Simulation summary

Compound	Symmetry	Case	Method	Remark	Result
Hf3NbC4	P4/mmm	-	HSE06 hybrid DFT	-	computed energy gap 0.00 eV
Al2 Be2 N1 P5 Si2	P1	ε_[100] = -3.6%, uniaxial	r2SCAN meta-GGA	-	volume 15.6 Å³/atom
B4N3P	Cm	-	r2SCAN meta-GGA	-	CBM effective mass 0.36 m_0
Mg1 O2 Sr1	P3_121	keeping the BaMgO2 lattice	DFT (PBEsol)	without LO-TO splitting	maximum zone-center phonon frequency (no LO-TO splitting) 557 cm⁻¹
Br2 I2 O1 Te1	C2/m	-	HSE06 hybrid DFT	doubtful: it includes the strain energy of another functional's geometry	formation energy from the elements -0.16 eV per atom
C2 Cr1 N4 Nb4 V1	Cm	(100) biaxial strain, ε = -1.5%	r2SCAN meta-GGA	-	softest optical mode frequency at q = 0 (negative if unstable) 181.3 cm⁻¹
Al2 Cu2 S3 Te1	C2	under biaxial strain of +2.25% in the (100) plane, other dimensions fixed	PET-MAD-S 1.6 (machine-learned potential)	-	E_strained − E_unstrained 9.402 meV atom⁻¹; average in-plane stress (tensile positive) 3.108 GPa
Cr1 O2 Sn1	P6_3/mmc	(11-20) biaxial strain, ε = +0.75%	r2SCAN meta-GGA	-	lattice strain Δd/d0 of the (11-20) planes -0.595 %
Mg1 Rh4 Zn3 Zr4	I4mm	ε_[001] = -1.6%, uniaxial	optB86b-vdW	-	density of states within about 0.4 eV of the Fermi energy 0.631 states/eV per atom
Mn3Fe2RuNi3Ga3	Imm2	-	r2SCAN meta-GGA	-	net spin moment 1.03 Bohr magnetons per atom
S3 Se3 Sn2 Zr1	P3m1	[11-20] axis strained by +1.5%, remaining dimensions unchanged	HSE06+D3(BJ)	without LO-TO splitting	maximum zone-center phonon frequency (no LO-TO splitting) 344 cm⁻¹
Ag2 Ca1 Ga1	R-3m	-	HSE06 hybrid DFT	without LO-TO splitting	maximum zone-center phonon frequency (no LO-TO splitting) 187 cm⁻¹